Within r2SCAN meta-GGA, Sc3Cu (Pnma) is found to have a shortest Sc–Cu distance of 2.55 angstrom.

Within r2SCAN meta-GGA, GdCuSn (P6_3mc) is found to have an elastic constant C11 of 160 GPa, an elastic constant C12 of 57.4 GPa, an elastic constant C13 of 49.4 GPa, an elastic constant C33 of 114 GPa and an elastic constant C44 of 66.9 GPa.

Pd4Ag3Bi (I4/mmm) was studied in r2SCAN meta-GGA, where its interband part of Im ε(ω) at a photon energy of 0.5 eV equals 48, its interband part of Im ε(ω) at a photon energy of 0.75 eV equals 39, its interband part of Im ε(ω) at a photon energy of 1 eV equals 41, its interband part of Im ε(ω) at a photon energy of 1.25 eV equals 27, its interband part of Im ε(ω) at a photon energy of 1.5 eV equals 21 and its interband part of Im ε(ω) at a photon energy of 2 eV equals 16.

Within r2SCAN+rVV10, BaGdCuSe3 (Cmcm) is found to have a largest local spin moment inside an integration sphere of 6.97 μ_B and a relative energy of the lowest-lying non-altermagnetic spin structure (lowest altermagnet taken as zero) of -0.4 meV per magnetic atom.

Within r2SCAN meta-GGA, Sc4AuC2P (P-6m2) is found to have an average volume per atom of 16.3 Å³ per atom.

Within r2SCAN meta-GGA, Nb6PtGe (Pm-3) is found to have a CIELAB lightness L* of 85, a CIE 1976 a* coordinate of 2, a CIE 1976 b* coordinate of 3 and a CIELAB chroma C* of 4.

CsPbNiF6 (P312) was studied in r2SCAN+U, where its magnetic moment equals 0.00 Bohr magnetons per atom.

Within r2SCAN+U, Ba2CdNpO6 (P2_1/c) is found to have a magnetic moment of 0.00 Bohr magnetons per atom.